1. LuTiNO<sub>2</sub> (I2<sub>1</sub>2<sub>1</sub>2<sub>1</sub>, orthorhombic), lattice parameters set to LaTiNO<sub>2</sub> values: HSE06 calculated E<sub>g</sub> (direct) 2.731 eV